First-principles data

AM05 gives a neutral Sb vacancy in CoNi2InSb [P-6m2] (30-atom cell, from the pure elements) (remark: doubtful: it includes the strain energy of another functional's geometry) a formation energy of 2.6 eV.
HSE06 gives Ag_Rb⁰ in AgF6Rb2Sc [Fm-3m] (supercell size: 30 atoms, reference: pure elements) (remark: doubtful: it includes the strain energy of another functional's geometry) a formation energy of 4.3 eV.
PBEsol predicts that a neutral Mo vacancy in Ti3Mo3Ge2Si [P31m] (27-atom cell, from the pure elements) has a formation energy of 1.6 eV.
r2SCAN gives a neutral Se-on-Ir antisite in La8Ir3Te4Se [R-3m] (32-atom cell, from the pure elements) a formation energy of -3.2 eV.
r2SCAN+rVV10 gives B_i⁰ in O2PbZr2 [I4/mmm] (supercell size: 25 atoms, reference: pure elements) a formation energy of 0.9 eV.
LDA predicts that V_Al⁰ (11-fold site) in Al4Cu9 [P-43m] (52-atom supercell, Al-rich conditions) (remark: doubtful) has a formation energy of 2.9 eV.
r2SCAN+D3(BJ) predicts that V_Ta⁰ in S2Se4Sn2Ta [P3m1] (supercell size: 36 atoms, reference: pure elements) has a formation energy of 3.0 eV.
PBEsol gives V_Mg⁰ (10-fold site) in AuBi2Mg6 [P-62m] (supercell size: 27 atoms, reference: pure elements) a formation energy of 1.3 eV.
r2SCAN+SOC predicts that V_In⁰ (site 2 of 3) in In7Rh5 [I4mm] (36-atom supercell, Rh-rich conditions) (remark: doubtful: it includes the strain energy of another functional's geometry) has a formation energy of 1.7 eV.
LDA predicts that a neutral vanadium interstitial in Cl6CsInV [P312] (supercell size: 27 atoms, reference: pure elements) (remark: not the ground state; doubtful: it includes the strain energy of another functional's geometry) has a formation energy of 2.0 eV.
vdW-DF-C09 predicts that H_i⁰ in Ag2Au9Mn [P4/mmm] (supercell size: 24 atoms, reference: pure elements) (remark: not the ground state; doubtful: it includes the strain energy of another functional's geometry) has a formation energy of 0.8 eV.
mBEEF predicts that a neutral S vacancy (site 1 of 3) in RbTlS5 [Cm] (28-atom cell, from the pure elements) (remark: doubtful: it includes the strain energy of another functional's geometry) has a formation energy of 0.2 eV.
r2SCAN gives Ba_i⁰ in BaGe3Mg4 [P4/mmm] (supercell size: 32 atoms, reference: pure elements) a formation energy of 2.5 eV.
LDA gives Al_i⁰ in Al8Ir4V3 [Pm-3m] (supercell size: 30 atoms, reference: pure elements) (remark: doubtful: it includes the strain energy of another functional's geometry) a formation energy of 0.5 eV.
r2SCAN predicts that a neutral O interstitial in Sc4CoPd2Zn [R-3m] (32-atom cell, from the pure elements) has a formation energy of -3.8 eV.
r2SCAN predicts that a neutral Cr vacancy (site 2 of 2) in SrCaCr2O8 [I-4m2] (36-atom cell, from the pure elements) has a formation energy of 15.3 eV.
r2SCAN gives a neutral Ga vacancy in GaSi3C3N [Pm] (32-atom cell, from the pure elements) a formation energy of 5.8 eV.
r2SCAN+rVV10 predicts that V_Pd⁰ (site 1 of 2) in FePd4Ti [Cmmm] (supercell size: 36 atoms, reference: pure elements) (remark: doubtful: it includes the strain energy of another functional's geometry) has a formation energy of 2.1 eV.
r2SCAN predicts that Mo_Sn⁰ (3-fold site) in MoS4Sn3Te4 [Cm] (supercell size: 24 atoms, reference: pure elements) has a formation energy of -0.6 eV.
HSE06 gives V_Se⁰ (site 1 of 2) in a sheet of ReSeTe (supercell size: 36 atoms, reference: pure elements) a formation energy of 3.7 eV.
HSE06 gives V_Bi⁰ (10-fold site) in Bi2Rh2Y [Pmmn] (supercell size: 30 atoms, reference: pure elements) (remark: doubtful: it includes the strain energy of another functional's geometry) a formation energy of 1.4 eV.
r2SCAN gives V_As⁰ (site 2 of 3) in ordered In0.2Ga0.8As [I-4m2] (supercell size: 30 atoms, reference: pure elements) a formation energy of 3.6 eV.
HSE06 gives Ti_Ru⁰ in Ba2O6RuTi [P4/mmm] (supercell size: 40 atoms, reference: pure elements) (remark: doubtful: it includes the strain energy of another functional's geometry) a formation energy of -7.8 eV.
rev-vdW-DF2 predicts that V_Zr⁰ in AlRuZr [P31m] (supercell size: 27 atoms, reference: pure elements) (remark: doubtful: it includes the strain energy of another functional's geometry) has a formation energy of 3.6 eV.
MACE-MPA-0 (machine-learned potential) predicts that a neutral Rh vacancy (site 1 of 3) in Sr2Rh4Sn3Sb [P-4m2] (30-atom cell, from the pure elements) has a formation energy of 0.9 eV.
PBEsol gives V_Cd⁰ (site 6 of 8) in ordered CdS0.125Se0.875 [P3m1] (supercell size: 48 atoms, reference: pure elements) a formation energy of 3.3 eV.
HSE06 gives V_P⁰ in ordered In0.25Ga0.25Al0.5P [I-4] (supercell size: 32 atoms, reference: pure elements) (remark: doubtful: it includes the strain energy of another functional's geometry) a formation energy of 3.8 eV.
rMS-RPBEl gives a neutral Ru vacancy (4-fold site) in ScRu6P4 [P-6m2] (33-atom cell, from the pure elements) (remark: doubtful: it includes the strain energy of another functional's geometry) a formation energy of 1.5 eV.
PBEsol predicts that a neutral F interstitial in CdCoC2O6 [R-3] (40-atom cell, from the pure elements) has a formation energy of -0.8 eV.
PET-OMat-S (machine-learned potential) predicts that Vac_Ni⁰ in As2NiSrV [I-4m2] (supercell size: 25 atoms, reference: pure elements) has a formation energy of 1.3 eV.
HSE06 gives Te_Se⁰ (site 3 of 4) in MgSe2TeZn2 [P3m1] (supercell size: 48 atoms, reference: pure elements) (remark: doubtful: it includes the strain energy of another functional's geometry) a formation energy of 1.0 eV.
LDA gives V_Ba⁰ (site 2 of 2) in Ba6PtS5 [C2/m] (supercell size: 36 atoms, reference: pure elements) (remark: doubtful: it includes the strain energy of another functional's geometry) a formation energy of 7.9 eV.